Calculated properties

Formula & Case & Method & Remark & Si 2p3/2 XPS peak position on a binding-energy scale zeroed at the adsorbate-free surface's vacuum level and calibrated with one measured line [eV] & ΔBE(Si 2p3/2) vs. the substrate peak [eV] \\
\hline
Si(100)-(2×1), with one Cl on each dimer atom & surface Si atom (bonded to 3 Si, and to C of the adsorbate; 1.9 Å below the adsorbate-free surface's top heavy atom) beside reacted HfCp2Me2 (split into C11H13ClHf (with Cl from the slab, with no bond to the surface) and CH3 (on Si)), coverage 0.85 per nm² & HSE06 ΔSCF on r2SCAN+rVV10 geometries & its lab check passed, but had no case like this; other products may be lower & 105.21 & 0.14 \\